compound	system	theory	remark	A<sub>iso</sub>(¹⁷⁷Hf) [MHz]	dipolar ¹⁷⁷Hf hyperfine coupling constant T (A∥ = a<sub>iso</sub> + 2T) [MHz]
baddeleyite-type hafnia	F–Nb complex (F<sub>i</sub>–Nb<sub>Hf</sub>), charge -1, spin 1/2, about C1 symmetry, nucleus: Hf with 7 O at 2.05 to 2.26 Å, 3.42 Å from the atom with the most spin	r2SCAN on HSE06 geometries	hardly checked against measurements for such a metal; the isotropic part lacks core polarization	7.75	0.58